AgPF6 (silver(I) hexafluorophosphate) (R-3) | DFT-HSE06 | calculated minimum vertical gap between the valence and conduction bands: 5.70 eV | calculated band-gap energy (incl. SOC): 5.57 eV | calculated minimum vertical band gap in the presence of SOC: 5.59 eV
C9H10AgNO3 (P21) | DFT-HSE06 | calculated minimum vertical gap between the valence and conduction bands: 4.60 eV | calculated band-gap energy (incl. SOC): 4.38 eV
NpCuTlSe3 (Cmcm) | DFT-HSE06 | calculated minimum vertical gap between the valence and conduction bands: 1.60 eV
IrTlBr6 (C2/m) | r2SCAN+rVV10 | calculated minimum vertical gap between the valence and conduction bands: 0.97 eV | calculated band-gap energy (incl. SOC): 0.73 eV
C8H9F2N3O4 (P21) | DFT-HSE06 | calculated minimum vertical gap between the valence and conduction bands: 4.50 eV | calculated band-gap energy (incl. SOC): 4.50 eV
KBi(C2O4)2·5H2O (Fdd2) | DFT-HSE06 | calculated minimum vertical gap between the valence and conduction bands: 4.24 eV | calculated band-gap energy (incl. SOC): 4.11 eV | calculated minimum vertical band gap in the presence of SOC: 4.11 eV
AmTeO5 (P-1) | DFT-r2SCAN | calculated minimum vertical gap between the valence and conduction bands: 0.72 eV | calculated band-gap energy (incl. SOC): 0.56 eV
CuInSb2Se5 (Cmc21) | r2SCAN+rVV10 | calculated minimum vertical gap between the valence and conduction bands: 0.45 eV | calculated band-gap energy (incl. SOC): 0.42 eV
Ba2EuO3Br (P4/nmm) | DFT-HSE06 | calculated minimum vertical gap between the valence and conduction bands: 3.74 eV
GaCoCuF6 (P-31c) | r2SCAN+U | calculated minimum vertical gap between the valence and conduction bands: 0.25 eV
Pu2NaCl6 (P42/mnm) | DFT-HSE06 | calculated minimum vertical gap between the valence and conduction bands: 0.38 eV
InMoO4F (C2/m) | GW (G0W0@r2SCAN) | calculated minimum vertical gap between the valence and conduction bands: 6.72 eV | quasiparticle renormalization factor Z at the VBM: 0.75 | CBM quasiparticle weight Z: 0.80 | calculated band-gap energy (incl. SOC): 6.62 eV | calculated minimum vertical band gap in the presence of SOC: 6.72 eV
AlAuS2 (P2/c) | DFT-HSE06 | calculated minimum vertical gap between the valence and conduction bands: 2.17 eV | calculated band-gap energy (incl. SOC): 1.15 eV | calculated minimum vertical band gap in the presence of SOC: 1.99 eV
C4H7CdIN2OS2 (P21/c) | DFT-HSE06 | calculated minimum vertical gap between the valence and conduction bands: 4.35 eV | calculated band-gap energy (incl. SOC): 4.23 eV | calculated minimum vertical band gap in the presence of SOC: 4.23 eV
Cs2NaMoF6 (Fm-3m) | DFT-HSE06 | calculated minimum vertical gap between the valence and conduction bands: 4.91 eV
TmTb2Na3S6 (C2/m) | DFT-HSE06 (remark: 4f levels left out) | calculated minimum vertical gap between the valence and conduction bands: 3.59 eV